With LAK on r2SCAN geometries, we obtain for an O atom (bonded to 2 Ga and 1 Zn; 2.67 Å from the defect) at an O vacancy holding two H (charge +2; as one H on metal and a hydroxyl; the missing O was bonded to 2 Ga and 1 Zn; nearest metals Ga at 1.8 Å, Ga at 1.9 Å, Zn at 3.2 Å, Ga at 3.4 Å and Ga at 3.5 Å) in amorphous Ga-Zn-O with Ga:Zn = 2:1 (remark: such values missed their lab check; a learned potential made the glass) a quadrupole coupling C_Q of ¹⁷O of 4.62 MHz.

Calculations on substitutional B complexed with substitutional Se in diamond cubic silicon (q = 0, S = 1/2, approximate Cs symmetry) with r2SCAN on HSE06 geometries (remark: probably depends on the cell's size) yield a net spin on all the B atoms of 0.09 electrons, a net spin on all the Se atoms of 0.01 electrons and a net spin on all the Si atoms of 0.89 electrons.

With r²SCAN, we obtain for a Ga atom (bonded to 5 O; 3.42 Å from the defect) at an O vacancy (charge 0; the missing O was bonded to 3 Ga; nearest metals Ga at 1.6 Å, Ga at 1.7 Å, Ga at 1.8 Å, Ga at 3.2 Å and Ga at 3.4 Å) in glassy Ga₂O₃ (remark: such values missed their lab check; a learned potential made the glass) a quadrupole coupling C_Q of ⁷¹Ga of -11.7 MHz and a field-gradient asymmetry η of 0.28.

Calculations on an Al atom (in AlCl; bonded to Cl, and to 3 O of the surface) of the adsorbed product of the step O-H* + O-AlMeCl* → (O)2AlCl* + CH4 (earlier: AlMe2Cl monomer binds at O-H and loses Me as CH4) on La₂O₃(0001) (hexagonal, hydroxylated, 10.0 OH/nm²) (adsorption density 0.83 nm⁻²) with r2SCAN ΔSCF on r2SCAN+rVV10 geometries (remark: its lab check passed, but had no case like this; one of several forms of this termination; the surface is metastable, as it has a lower form; its calibration, in a metal, may not carry over; the product may have lower forms; a little less sure, as it converged slowly) yield a core-level Al 2p3/2 binding energy (from the vacuum level of the adsorbate-free surface, calibrated to one measured line) of 76.70 eV.

Calculations on an ordered alloy with Bi on 1 of 16 Mo sites in Mo (Im-3m) (neutral Mo15Bi cell of symmetry Pm-3m, in tension along [100], other stresses relaxed) with r²SCAN yield a volume change (at 1% tensile strain) of 0.4 %, a volume change (at 2.5% tensile strain) of 1.0 %, a volume change (at 5% tensile strain) of 2.0 %, a volume change (at 7.5% tensile strain) of 2.9 %, a volume change (at 10% tensile strain) of 3.6 % and a volume change (at 12.5% tensile strain) of 4.2 %.

Calculations on the reaction O-Ti(C5H5)(NMe2)2* + O3 → O-Ti(NMe2)2(C5H5O3)* (oxidant's insertion; following O-H* + TiCp(NMe2)3 → O-Ti(C5H5)(NMe2)2* + HNMe2; the grafted Ti is bonded to one O of the surface) on α-cristobalite SiO₂(101) with single silanols (one OH per surface Si) at 4.9 per nm² (1.63 nm² surface cell) with RPBE//r2SCAN+rVV10 (remark: not checked against measurements; an electron probably moves on adsorption; the surface has already gained unpaired spins) yield an adsorption energy before reaction (negative if bound) of -0.60 eV.

With r²SCAN, we obtain for an In atom (with a share of the trapped electrons; neighbours O at 2.09, 2.27, 2.30, 2.46 and 2.50 Å; nearest metal In at 2.85 Å; 2.3 Å from the defect) at an O vacancy (charge 0; the missing O was bonded to 3 In and 1 Ga; nearest metals In at 1.7 Å, In at 2.3 Å, Ga at 2.5 Å, Ga at 2.8 Å and In at 2.8 Å) in amorphous mixed oxide of indium, gallium and zinc in the atomic proportions 2:3:1 (remark: not checked against measurements; a learned potential made the glass; with the core hole its sign may differ) an initial-state In 1s binding-energy shift (relative to its element's mean in the defect-free film) of 0.22 eV and an initial-state In 1s binding-energy shift (relative to the same atom without the defect) of 0.11 eV.

With PBEsol on HSE06 geometries, we obtain for substitutional Sc on the Hf site complexed with substitutional Ta on the Hf site in baddeleyite-type hafnium oxide (charge +1, spin 1/2, about C1 symmetry, nucleus: Ta with 7 O at 1.94 to 2.23 Å, part of the defect, 5.35 Å from the atom with the most spin) a net spin on the atom (in its Voronoi cell) of 0.000 electrons.

With r2SCAN+rVV10, we obtain for a neutral Y atom on Al's site in H-covered AlN(000-1) (H on three top atoms in four, 1.00 nm² cell) (remark: includes a rearrangement of the surface) a change in the cell's outward dipole (with Y in the fourth atomic layer, from the slab with Y in the sixth atomic layer) of 0.07 e Å.

Calculations on Ge on Hf's site in HfZrO4 (Pc) (net spin 0 μB at charge 0 and 1 μB at charge -1) with HSE (remark: one charge is never the lowest (negative U); one vibration describes it poorly; from an extrapolated curve; such values missed their lab check) yield a Huang Rhys factor (charge -1, from the geometry of charge 0) of 57.

With r2SCAN+rVV10, we obtain for 2D Pb₂STe (SnS prototype), top Pb+S, bottom Pb+Te (zero polar displacement, clamped to the polar-phase cell) (remark: not checked against measurements) an energy relative to the polar form of 78.39 meV per 4-atom cell.

Calculations on substitutional Sn on the Zn site in sphalerite (zinc sulfide) (charge 0, atom: S with 3 Zn at 2.30 to 2.32 Å and 1 Sn at 2.69 Å, 2.7 Å from the defect) with r²SCAN yield a Bader charge of S (ground state) of -0.97 e and a change in the Bader charge of S (from the perfect crystal) of -0.03 e.

Calculations on near-interface N_O in an a-HfO₂/a-InGaZn₄O₇ stack (1.7 Å deep in the a-HfO₂ layer measured from interface 2, bonded to 3 Hf) with TASK (remark: one site in one model; a metastable level in HSE06; includes a wider rearrangement of the stack; not converged with the cell's size; the same calculation in HSE06 missed its lab check) yield a transition level above valence band of amorphous InGaZn4O7 (+5/+4) of 1.53 eV.

With PBEsol ΔSCF on r2SCAN+rVV10 geometries, we obtain for an N atom (in C10H31N5Ta, which has no bond to the surface; bonded to H, 2 C and Ta; donating an H bond to O) of reacted Ta(NMe2)5 (turned into C10H31N5Ta (with H from the slab, with no bond to the surface)) on OH- and NH-covered beta-phase Si₃N₄(0001) (6.0 and 6.0 per nm², respectively) (adsorption density 0.67 nm⁻²) (remark: its lab check passed, but had no case like this; the surface is metastable, as it has a lower form; other products may be lower) a core-level N 1s binding energy (from the vacuum level of the adsorbate-free surface, calibrated to one measured line) of 405.19 eV and a core-level N 1s binding-energy shift (relative to the substrate's own line) of 2.27 eV.

Calculations on an In atom (bonded to 6 O; 3.27 Å from the defect) at interstitial H (charge -1; as H on metal; nearest metals In at 1.9 Å, In at 2.0 Å, Ga at 2.7 Å, In at 3.2 Å and In at 3.2 Å) in amorphous In-Ga-O with In:Ga = 3:1 with LAK on r2SCAN geometries (remark: such values missed their lab check, which had only other elements; a learned potential made the glass; usually not the lowest form at this charge; includes a lasting rearrangement of the glass; the sign means little, as η is near 1) yield a quadrupole coupling C_Q of ¹¹⁵In of -278 MHz.

Calculations on the gas-phase protolysis ScCl3 + HBr → ScBrCl2 + HCl with CCSD(T)//ωB97X-D3(BJ) (remark: the same calculation in ωB97M-V missed its lab check on transition metals' reaction enthalpies) yield a reaction enthalpy at 298 K of -2.5 kJ/mol.

With optB88-vdW//rev-vdW-DF2, we obtain for the reaction Co(tmeda)Cl2* → Co(CH3N(CH2)CH2CH2N(CH3)CH3)Cl2* + H* on Co/Si-terminated CoSi(100) precovered with 6.4 Cl per nm² (1.56 nm² cell, tmeda: tetramethylethylenediamine) (remark: the same calculation in rev-vdW-DF2 missed its lab check on clean surfaces' barriers; the barrier may be too low, as DFT didn't follow the whole path) an activation barrier from the adsorbed reactant of 1.39 eV.

With r2SCAN+rVV10, we obtain for the reaction HCl(g) → HCl(surface, split or whole) on 4H-SiC(112̄0) with 0.9 HCl nm⁻² adsorbed on the initially clean surface (1.07 nm² surface cell) (remark: this method missed its lab check on metals) a mean reaction energy (from zero up to this coverage) of -3.45 eV.

With LAK on r2SCAN geometries, we obtain for a Zn atom (neighbours O at 1.86, 1.89 and 1.93 Å; nearest metal Ga at 2.98 Å; 3.65 Å from the defect) at interstitial H (charge +1; as a hydroxyl; nearest metals Zn at 2.2 Å, Zn at 2.4 Å, Ga at 2.4 Å, In at 2.7 Å and Zn at 2.8 Å) in amorphous In-Ga-Zn oxide (In:Ga:Zn = 1:3:6) (remark: such values missed their lab check; a learned potential made the glass) a quadrupole coupling C_Q of ⁶⁷Zn of 53.4 MHz and a field-gradient asymmetry η of 0.26.

Calculations on the gas-phase oxidative addition Rh(hfac)(CO) + HI → RhH(hfac)I(CO) (hfac: hexafluoroacetylacetonate) with ωB97X-D3(BJ) yield a Hirshfeld charge on the Rh in the product of 0.38 e.

Calculations on the etch step (*Ge)(*GeH)2Ge• + CH2F2(g) → (*Ge)(*GeH)2GeF + CH2F(g) (the dangling bond taking F from CH2F2) on Ge(110), with one H on each top Ge atom (1.36 nm² cell) with transition-state theory on HSE06-D3(BJ)//r2SCAN+rVV10 (remark: this method missed its lab check on barriers; semilocal DFT tends to lower or remove radicals' barriers) yield a log10 of the rate of crossing the barrier in s⁻¹ (from the gas at 1 Torr, per free site, 25 °C) of -18.1, a log10 of the rate of crossing the barrier in s⁻¹ (from the gas at 1 Torr, per free site, 250 °C) of -9.0, a log10 of the rate of crossing the barrier in s⁻¹ (from the gas at 1 Torr, per free site, 600 °C) of -3.9, a log10 of the rate constant of crossing the barrier in s⁻¹ (from the adsorbed state, 25 °C) of -10.4 and a log10 of the rate constant of crossing the barrier in s⁻¹ (from the adsorbed state, 250 °C) of -0.5.

With r2SCAN on r2SCAN+rVV10 geometries, we obtain for a Si atom (in C6H18N3Si; bonded to 3 N, and to Pt of the surface) of reacted SiH(NMe2)3 (split into C6H18N3Si (on Pt) and H (on Pt)) on pristine Pt(111) (adsorption density 0.94 nm⁻²) (remark: other products may be lower) a Bader charge of Si (ground state) of 2.76 e, a Bader charge of Si (with the core hole, counting its charge) of 2.10 e and an adsorbate's gain of Bader electrons with the core hole (which overstates the charge transfer) of 1.29.

Calculations on the reaction SiH2Cl2* → SiHCl2* + H* on Si-terminated NiSi2(111) precovered with 8.7 Cl per nm² (1.15 nm² cell) with harmonic transition-state theory on RPBE//rev-vdW-DF2 (remark: the surface itself rearranges) yield a log10 of the reaction probability per collision from the gas (300 °C, if the layer doesn't block it) of -30.1.

With r2SCAN+rVV10, we obtain for a surface W atom (bonded to 10 W, and to O of the adsorbate; 0.1 Å above the adsorbate-free surface's top heavy atom; one of 3 alike) beside reacted Si(nPr)(OMe)3 (split into C5H13O2Si (on W) and CH3O (on W)) on bare W(110) (coverage 0.67 per nm²) (remark: other products may be lower) a shortest bond length W-W of 2.72 Å, a longest bond length W-W of 3.20 Å and a bond length W-O (to the adsorbate) of 2.18 Å.

Calculations on a vacuum-separated ZrO₂ (112) slab containing 12 cation planes and constructed from the tetragonal structure (space group P42/nmc) (3.6 x 3.6 x 5.2 Å reference cell for hkl, uncovered surfaces) with r2SCAN on r2SCAN+rVV10 geometries (remark: not checked against measurements; it may have no barrier to the lower form; only metastable) yield a surface energy (mean of both faces) of 1.7 J/m2, an energy relative to the bulk monoclinic (P21/c) phase of 398.3 meV per cation and a magnitude of the difference between its faces' vacuum levels of 0.00 eV.

With LAK on r2SCAN geometries, we obtain for a Zn atom (bonded to 4 O; 3.65 Å from the defect) at an O vacancy holding one H (charge -1; as H on metal; the missing O was bonded to 4 Zn; nearest metals Zn at 1.9 Å, Zn at 1.9 Å, Zn at 2.0 Å, Zn at 2.5 Å and In at 3.0 Å) in amorphous In-Zn-O with In:Zn = 1:5 (remark: such values missed their lab check; a learned potential made the glass; it may ionize in a larger cell; metals trap two of the electrons, and in HSE06 such forms are almost never as stable as charge +1) a quadrupole coupling C_Q of ⁶⁷Zn of 15.9 MHz.

Calculations on grain-boundary Nb in fcc Ir, S11 (113)[11̄0] symmetric tilt boundary (one impurity atom per 0.86 nm²) with RPBE (remark: only its sign in r2SCAN was checked against measurements) yield a Rice-Wang change in the work of separation per solute atom (negative if embrittling) (solute left where the cleavage finds it) of 0.51 eV.

Calculations on substitutional Si on the P site in ordered Ga₀.₇₅Al₀.₂₅P (P4̄3m) (ordered alloy) with HSE (remark: not converged with the cell's size; not checked against measurements) yield an emission width at 300 K (electron capture at charge 0) of 0.32 eV.

With HSE, we obtain for a Si vacancy with added H near the interface of SiO2 on Si(001) (model 3) (3.4 Å into the Si from interface 1) (remark: one site in one model; a nearby site is lower; a lower state of another sort isn't counted; includes a wider rearrangement of the stack; its rebonding leaves an atom further out short of a bond; not checked against measurements) a binding energy (positive if bound) relative to a free H atom (charge 0 before and after) of 2.87 eV and a binding energy (positive if bound) relative to a free H atom (Fermi level at mid-gap of Si) of 2.87 eV.

With r²SCAN, we obtain for an Co atom dissolved interstitially in amorphous GeS₂ (q = 0, ensemble mean over amorphous models, lowest-energy site in each) (remark: not checked against measurements; a learned potential made the glass; the guest binds to a flaw of the glass in some cells) a solution energy (against bulk Co) of -0.51 eV and a solution energy (against a free Co atom) of -5.14 eV.

With ωB97M-V//ωB97X-D3(BJ), we obtain for the reaction Sb(N(CH₃)₂)3(g) + SiH₄(g) → Sb(N(CH₃)₂)2(SiH₃)(g) + HN(CH₃)₂(g) (remark: not checked against measurements) a reaction enthalpy at 298 K of 5.3 kJ/mol, a Gibbs energy of reaction at 100 °C and 1 bar of -11.4 kJ/mol, a Gibbs energy of reaction at 200 °C and 1 bar of -15.9 kJ/mol, a Gibbs energy of reaction at 300 °C and 1 bar of -20.5 kJ/mol and a Gibbs energy of reaction at 400 °C and 1 bar of -25.1 kJ/mol.

With GGA-PBEsol, we obtain for niobium (Im3̄m) (tensile loading in the [111] direction, uniaxial stress state) (remark: the same calculation in r2SCAN missed its lab check; in r2SCAN an instability sets in before the peak) an ideal tensile strength (first peak of the true stress) of 29.0 GPa.